DFT results

BaSnNb2O8(100) (C2/m), 13.5 Å thick film
functional: vdW-DF3-opt2
ionization potential: 6.2 eV

anticotunnite Li2S(010), 7.5 Å thick film
functional: r2SCAN
ionization potential: 4.9 eV

anticotunnite Li2O(001), 8.7 Å thick film
functional: PBEsol
ionization potential: 3.8 eV

HgZn4STe4 (R3m), (11-20) surface, 6.4 Å film
functional: r2SCAN
ionization potential: 5.5 eV